DFT results

DFT (LDA) run on IrCu₈ (space group I4/mmm, no. 139) (remark: doubtful: it includes the strain energy of another functional's geometry) finished: enthalpy of formation = 0.06 eV per atom
DFT-PBEsol run on Ti₄AuAsN₂ (space group P6̄m2, no. 187) finished: volume = 12.8 Å^3/atom
DFT-r2SCAN run on CdSnO₂ (space group I4̄2d, no. 122) finished: mass per unit volume = 6.197 g/cc, mean nearest-neighbour distance = 2.241 Å, lattice constant a = 5.146 Å, unit-cell edge length c = 10.65 Å, average Sn-site bond length (4 nearest neighbors) = 2.281 Å
DFT-HSE06 run on L12 NbRu₃, +2% [001] uniaxial strain finished: electronic DOS in a window of about ±0.2 eV centered on the Fermi energy = 0.899 states/eV per atom, average band velocity magnitude at EF = 5.906 10⁵ m/s, strain energy = 4.711 meV/atom, uniaxial stress (tension positive) = 5.154 GPa
r²SCAN+D3(BJ) run on CaAcGaO₄ (space group I4mm, no. 107) finished: calculated band-gap energy = 3.87 eV
PET-MAD-S 1.6 (machine-learned potential) run on Ir5Pt (space group Cmmm) (remark: without LO-TO splitting) finished: top zone-centre optical mode = 193 cm⁻¹
optB88-vdW run on Hf₂SnSe₄Te₂ (space group C2/m, no. 12) finished: enthalpy of formation = -0.84 eV per atom
DFT-PBEsol run on ZnGa₆SnN₈ (space group P4̄2m, no. 111) (remark: doubtful) finished: static dielectric constant κ = 12.0
HSEsol run on CdBePH (space group P3m1) finished: volume = 13.0 Å^3/atom
DFT (LDA) run on HfNbWC₂ (space group R3m, no. 160) finished: calculated band-gap energy = 0.00 eV
PET-MAD-S 1.6 (machine-learned potential) run on TaTi₂Ru₃ (space group P4/mmm, no. 123) (remark: without LO-TO splitting) finished: top zone-centre optical mode = 295 cm⁻¹
r²SCAN+SOC run on V₃TaRu₂ (space group P4/mmm, no. 123) finished: volume = 14.1 Å^3/atom
WC run on CuGa₃P₂Te₂ (space group P4̄m2, no. 115) (remark: doubtful: the gap is so narrow that the bands may be inverted) finished: orientationally averaged effective hole mass (harmonic average) = 0.122 m0
DFT-HSE06 run on Bi2S3 (space group P21/m), on the lattice of Bi2Se3 finished: softest optical mode frequency at q = 0 (negative if unstable) = 23.27 cm⁻¹
DFT-r2SCAN run on Be₂Si₂BiSb₃ (space group C2, no. 5) finished: volume = 25.2 Å^3/atom
DFT-r2SCAN run on Hf₂NbAlC₄ (space group Pmmm, no. 47), in the Hf₂ZrAlC₄ lattice finished: electronic DOS in a window of about ±0.2 eV centered on the Fermi energy = 0.133 states/eV per atom
DFT-r2SCAN run on GeSi₇C₈ (space group R3m, no. 160) finished: mass per unit volume = 3.602 g/cc, mean nearest-neighbour distance = 1.890 Å, lattice constant a = 3.098 Å, unit-cell edge length c = 60.80 Å, average Ge-site bond length (4 nearest neighbors) = 1.939 Å
DFT-PBEsol run on Y₂Pd₂CdHgGe₄ (space group C222, no. 21) (remark: doubtful: the cell and its end members may not have kept one structure) finished: YPdCdGe₂–YPdHgGe₂ mixing energy (I4̄m2 endmembers as reference) = 1.471 meV/atom
PET-MAD-S 1.6 (machine-learned potential) run on BAl3Sb4 (space group R3m) (remark: without LO-TO splitting) finished: top zone-centre optical mode = 530 cm⁻¹
DFT-r2SCAN run on GeSi₃ (space group Cmcm, no. 63) finished: compression modulus = 91 GPa
DFT-r2SCAN run on TlAlS2 (space group C2/c) finished: enthalpy of formation = -1.05 eV per atom
DFT-PBEsol run on CaPdAu₄ (space group F4̄3m, no. 216) finished: electronic DOS in a window of about ±0.2 eV centered on the Fermi energy = 0.215 states/eV per atom, Hill-averaged shear modulus GH = 43.10 GPa, VRH Young's modulus = 116.2 GPa, elastic modulus C11 = 169.5 GPa, elastic modulus C12 = 106.1 GPa, elastic modulus C44 = 52.97 GPa
CHGNet 0.3.0 (machine-learned potential) run on MgTaRh₂ (space group Fm3̄m, no. 225) (remark: without LO-TO splitting) finished: top zone-centre optical mode = 209 cm⁻¹
MS0 run on HfV₃N₄ (space group Pmm2, no. 25) finished: electronic DOS in a window of about ±0.2 eV centered on the Fermi energy = 0.473 states/eV per atom
DFT-PBEsol run on MgAg₂Zn (space group Fm3̄m, no. 225) finished: calculated band-gap energy = 0.00 eV
PET-MAD-S 1.6 (machine-learned potential) run on Mg₄ZnSe₅ (space group R3m, no. 160) finished: compression modulus = 49 GPa
DFT-r2SCAN run on KCs₂F₃ (space group I4/mmm, no. 139) finished: electron effective mass = 0.67 m0
DFT-PBEsol run on Ag₃NbS₄ (space group I4̄3m, no. 217) finished: orientationally averaged effective hole mass (harmonic average) = 0.821 m0
DFT-r2SCAN run on MgFePt₂ (space group P4/mmm, no. 123), under biaxial strain of +1% in the (001) plane (remark: without LO-TO splitting) finished: top zone-centre optical mode = 304 cm⁻¹
PET-MAD-S 1.6 (machine-learned potential) run on CsCa₄P₂As (space group P4/mmm, no. 123) finished: compression modulus = 19 GPa
DFT-PBEsol run on beta-tin, +0.5% [001] uniaxial strain finished: electronic DOS in a window of about ±0.2 eV centered on the Fermi energy = 0.468 states/eV per atom, average band velocity magnitude at EF = 12.73 10⁵ m/s, strain energy = 0.146 meV/atom, uniaxial stress (tension positive) = 0.359 GPa
DFT-PBEsol run on Hg3WN4 (space group I-42m) finished: volume = 15.8 Å^3/atom